Simulation summary

ordered Cd₀.₂Mg₀.₈S₀.₈Te₀.₁Se₀.₁ in Pm
functional: DFT (PBEsol)
mean distance from Mg to its 4 nearest neighbours: 2.508 Å

ordered MgS₀.₂₅Se₀.₂₅Te₀.₅ in Pm
functional: DFT (PBEsol)
mean distance from Mg to its 4 nearest neighbours: 2.651 Å

ordered Mg₀.₂₅Zn₀.₇₅S₀.₇₅Se₀.₂₅ in Amm2
functional: DFT (PBE)
mean distance from Mg to its 4 nearest neighbours: 2.458 Å

ordered Sn₃Mg₀.₅Zn₀.₅O₄ in P1
functional: DFT (PBEsol)
mean distance from Mg to its 4 nearest neighbours: 2.004 Å